Computed values

amorphous In-Zn oxide (In:Zn = 2:1), Zn atom (bonded to 5 O; 3.63 Å from the defect) at an O vacancy (charge +2; the missing O was bonded to 4 In; nearest metals In at 2.4 Å, In at 2.4 Å, In at 2.7 Å, In at 2.9 Å and Zn at 3.6 Å) by DFT (r2SCAN) (remark: not checked against measurements; a learned potential made the glass; without the cell's charged background, about 0.2 eV higher per unit of positive charge; with the core hole its sign may differ) -> initial-state Zn 1s core-level binding energy shift relative to the Zn average in the defect-free film 0.10 eV, Zn 1s binding energy shift in the initial-state approximation, relative to the same atom without the defect 0.10 eV
Cu_6/InP(110) (clean surface), lowest-energy structure found, unreacted with the surface by DFT (PBEsol) (remark: the same calculation in r2SCAN+rVV10 missed its lab check; may include a change of the surface itself; an atom lies within the surface; rests on an intact structure that is metastable against reacting with the surface; the flat form isn't level) -> E_form per atom (vs. bulk metal) 0.72 eV
HfO2 layer on the (001) surface of germanium, Ge dangling bond (backed by two Ge and one O) with added Cl (charge 0; 0.1 Å into the amorphous HfO2 from the interface; nearest its centre are Cl at 1.1 Å, Ge at 1.1 Å and O at 2.2 Å) in a stack by PBEsol on HSE06 geometries (remark: atoms' shifts narrowly missed their lab check; one small model of the interface) -> change in O 1s binding energy on introducing the defect (initial-state model, single atom, lower in value of 2 kinds of site 3.6 Å from the defect centre) -0.28 eV, defect-induced chemical shift of the oxygen 1s binding energy (initial state, one atom, higher-valued of 2 environments at 3.6 Å from the defect centre) -0.03 eV, initial-state Ge 2p binding energy shift due to the defect, for a single atom 3.7 Å from the defect centre 0.05 eV, initial-state O 1s binding energy shift due to the defect, for a single atom 3.7 Å from the defect centre 0.01 eV, initial-state Hf 4f binding energy shift due to the defect, for a single atom 3.8 Å from the defect centre -0.05 eV, initial-state O 1s binding energy shift due to the defect, for a single atom 3.9 Å from the defect centre -0.01 eV
beta-Ga2O3 in C2/m, In on Ga's site next to S on O's site, charge +1, spin 1/2, on the O site with 3 Ga at a mean 1.91 Å and the Ga site with 6 O at a mean 2.00 Å, about C1 symmetry, nucleus: Ga with 6 O at 1.92 to 2.06 Å, 3.17 Å from the atom with the most spin by DD-PBE0 on HSE06 geometries (remark: this charge is never the stable one) -> e²qQ/h for ⁶⁹Ga 10.4 MHz, site spin magnetisation (Voronoi-cell integration) -0.004 electrons